DFT results

With HSE06, we obtain for triclinic Ag2PdAuCl8 (silver palladium gold chloride) (space group P-1, No. 2) a calculated spin-resolved band gap (one channel) of 1.33 eV.